First-principles data

Pb2ZrNbO6 [R3m] by rSCAN (remark: doubtful: it includes the strain energy of another functional's geometry) -> E$_{form}$ -2.44 eV atom⁻¹